DFT results

ωB97M-V/SMD//B3LYP-D4 predicts that aqueous B(NH2)2-NHB(NH2)2 (before any attack on the bond shown by the dash) has a B-N WBO (bond to leaving group) of 0.99, a net atomic charge of the boron centre from intrinsic atomic orbitals of 0.74 e, a leaving N atom charge (IAO) of -0.86 e, a HOMO energy of -8.926 eV and an orbital energy of the possibly diffuse LUMO of 0.605 eV.